| formula | symmetry | method | heat of formation [eV/atom] |
|---|---|---|---|
| intermetallic YbLuGa₄ | Pmma, No. 51 | r2SCAN meta-GGA | -0.63 |